Calculated properties

interstitial H in amorphous In-Ga-Zn oxide (In:Ga:Zn = 3:2:1), 174-atom sample no. 5, Fermi level at the conduction band minimum, against ½H2
functional: DD-PBE0
remark: a learned potential made the glass; not checked against measurements; includes a lasting rearrangement of the glass
E_form at the most stable site (OH beside 2 trapped e⁻, q = -1): -0.23 eV

polar o-ZrO₂ with 12.5% of the cations replaced by Sc and 3.12% of the O sites left vacant as compensation, stress-free, one quasi-random Zr28Sc4O62 cell
functional: r²SCAN
remark: not checked against measurements; the polar phase is strongly distorted
K_VRH: 196 GPa
shear modulus G (VRH): 83 GPa

diamond cubic Si [No. 227], (N_Si–Hᵢ) defect complex, charge 0, atom: Si with 1 H at 1.47 Å and 3 Si at 2.32 to 2.33 Å, 1.5 Å from the defect
functional: PBEsol ΔSCF on r²SCAN geometries
remark: such values missed their lab check; one k-point can split like atoms by about 0.3 eV; the frozen core may make Si's shifts 10 to 20% too large; it gave Si-H's shift the wrong sign; r2SCAN's shift here is over 100% off that measured for like bonds
Si 2p XPS chemical shift relative to the defect-free host: -0.33 eV

amorphous InGaZnO4 of low density (5.24 g/cm³), O atom (bonded to 2 In, 1 Ga and 1 Zn; 3.64 Å from the defect) at interstitial H (charge -1; as a hydroxyl; nearest metals In at 2.5 Å, In at 2.7 Å, Zn at 2.8 Å, In at 2.8 Å and In at 3.1 Å)
functional: r²SCAN
remark: not checked against measurements; a learned potential made the glass; metals trap two of the electrons, and in HSE06 such forms are almost never as stable as charge +1; includes a lasting rearrangement of the glass; without the cell's charged background, about 0.2 eV higher per unit of positive charge; with the core hole its sign may differ
initial-state O 1s core-level shift (CLS) from the mean O binding energy in the defect-free film: -0.05 eV
O 1s BE shift (initial state only, same atom, defective minus pristine): -0.51 eV

monoclinic HfO₂(-111) hydroxylated to 2.3 bridged and 2.3 terminal OH groups/nm², Hf atom (in ClHHfO; bonded to O and Cl, and to 2 O of the surface) of the adsorbed product of the step (O)2HfCl2* + H2O → (O)2HfCl(OH)* + HCl (earlier: HfCl4 binds at O-H and loses Cl as HCl, then the grafted group loses Cl as HCl to another O-H), coverage 0.76 per nm²
functional: PBEsol ΔSCF on r²SCAN+rVV10 geometries
remark: its lab check passed, but had no case like this; its calibration, in a metal, may not carry over; the product may have lower forms; less sure for a transition metal in a compound
binding energy E_b of the hafnium 4f7/2 level with respect to the vacuum level of the surface without adsorbates (calibrated to one measured line): 21.41 eV

CCHCHCHCHC adsorbed on Rh(111)
functional: rev-vdW-DF2
net Bader charge of the adsorbate: -0.63 e
Δφ on adsorption at 1.01 nm² per adsorbate: -0.77 eV
highest adsorbate normal-mode frequency (harmonic approximation): 3038 cm-1

amorphous In-Ga-Zn oxide (In:Ga:Zn = 3:1:1), O atom (bonded to 2 In, 1 Ga and 1 Zn; 3.83 Å from the defect) at interstitial H (charge -1; as a hydroxyl; nearest metals In at 2.5 Å, Zn at 2.7 Å, In at 2.7 Å, In at 2.8 Å and Zn at 3.1 Å)
functional: r²SCAN
remark: such values missed their lab check; a learned potential made the glass; it may ionize in a larger cell; metals trap two of the electrons, and in HSE06 such forms are almost never as stable as charge +1
C_Q(¹⁷O): -2.08 MHz
quadrupole asymmetry parameter η: 0.84

gaseous GaMe2(GeH3), name: (germyl)dimethylgallium
functional: ωB97X-D3(BJ)
Hirshfeld partial charge on gallium: 0.44 e
Hirshfeld charge on each CH3 ligand: -0.16 e
Hirshfeld charge on the germyl ligand: -0.12 e

P21/c HfO₂ with 6.25% of the cations replaced by In, charge-balanced by O vacancies at 1.56% site concentration, clamped to the polar phase's (001) plane at -2% biaxial strain, in its own lowest orientation, one quasi-random Hf30In2O63 cell
functional: r²SCAN+rVV10
remark: not checked against measurements
calculated band gap E_g (counting any defect levels): 3.9 eV

Ba1 Nb7 O9 [No. 123], r2SCAN structure
functional: r²SCAN + SOC
ρ₀λ product along a (constant mean free path approximation): 20.4 ×10⁻¹⁶ Ω m²
resistivity–mean free path product for transport along c, constant-λ approximation: 86.1 ×10⁻¹⁶ Ω m²
product of bulk resistivity and electron mean free path ρ_0λ (constant λ, conductivity averaged over directions): 27.4 ×10⁻¹⁶ Ω m²

B4 Y1 [No. 127], r2SCAN structure
functional: LAK + Boltzmann transport with a constant mean free path
remark: not checked against measurements
three-axis average of the transverse orbital MR at a field-mean free path product of 100 T nm: 3.8 %
three-axis average of the transverse orbital MR at a field-mean free path product of 1000 T nm: 110 %
longitudinal orbital MR ratio [ρ(B) − ρ(0)]/ρ(0) at Bℓ = 100 T nm, three-axis mean: 1.7 %
longitudinal orbital MR ratio [ρ(B) − ρ(0)]/ρ(0) at Bℓ = 1000 T nm, three-axis mean: 24 %

In-Ga-Zn oxide (amorphous, 1:1:4 metal atomic ratio), Zn atom (bonded to 3 O; to 4 O without the defect; 2.46 Å from the defect) at an O vacancy (charge +2; the missing O was bonded to 1 In and 3 Zn; nearest metals In at 2.0 Å, Zn at 2.4 Å, Zn at 2.4 Å, Zn at 2.5 Å and Zn at 3.1 Å)
functional: r²SCAN
remark: not checked against measurements; a learned potential made the glass; without the cell's charged background, about 0.2 eV higher per unit of positive charge; with the core hole its sign may differ
initial-state Zn 1s core-level shift (CLS) from the mean Zn binding energy in the defect-free film: 0.62 eV
Zn 1s BE shift (initial state only, same atom, defective minus pristine): 1.04 eV